crystal  case  functional  remark  reaction energy (each species adsorbed separately) [eV]
the reaction AlH(CH3)2* → AlH(CH3)* + CH3* on Al/Ni-terminated NiAl(110) precovered with 3.7 (Cp) per nm²  1.64 nm² cell  optB88-vdW//rev-vdW-DF2  this method puts whole depositions too far uphill; the layer rearranges into a higher form than its reference, and a lower one may exist  0.31